DFT results

Ba2Bi2O2Te3 (space group C2/m); DFT (PBEsol); formation energy -1.41 eV per atom